Simulation summary

TiMnFeGa (F-43m) / r2SCAN+rVV10 / density ρ: 7.02 g/cc / cohesive energy E$_c$: 4.36 eV atom⁻¹ / D(E$_F$): 0.494 per eV per atom
Cr$_5$B$_2$ (C2/c, monoclinic) / r²SCAN / density ρ: 6.68 g/cc / signed distance to the hull of all other phases (positive above): 225 meV per atom / cohesive energy E$_c$: 4.28 eV atom⁻¹ / D(E$_F$): 0.54 per eV per atom
CaAg$_4$MgO$_4$ (C2, monoclinic) / r²SCAN / density ρ: 5.37 g/cc / signed distance to the hull of all other phases (positive above): 128 meV per atom / cohesive energy E$_c$: 3.88 eV atom⁻¹
In$_3$SbS$_4$ (Pnma, orthorhombic) / r2SCAN+rVV10 / density ρ: 5.03 g/cc / signed distance to the hull of all other phases (positive above): 21 meV per atom / cohesive energy E$_c$: 3.53 eV atom⁻¹
NbWMn6 (P4/mmm) / r²SCAN / density ρ: 8.50 g/cc / signed distance to the hull of all other phases (positive above): 131 meV per atom / cohesive energy E$_c$: 4.11 eV atom⁻¹ / D(E$_F$): 0.71 per eV per atom
MnFeSnSe3 (P4/nmm) / r2SCAN+rVV10 / density ρ: 5.36 g/cc / signed distance to the hull of all other phases (positive above): 174 meV per atom / cohesive energy E$_c$: 3.75 eV atom⁻¹
NiBBi (Pnma, orthorhombic) / r2SCAN+rVV10 / density ρ: 9.38 g/cc / signed distance to the hull of all other phases (positive above): 326 meV per atom / cohesive energy E$_c$: 4.43 eV atom⁻¹ / D(E$_F$): 0.42 per eV per atom
Y$_2$RuO$_6$ (C2/c, monoclinic) / r²SCAN / density ρ: 5.45 g/cc / signed distance to the hull of all other phases (positive above): 132 meV per atom / cohesive energy E$_c$: 6.01 eV atom⁻¹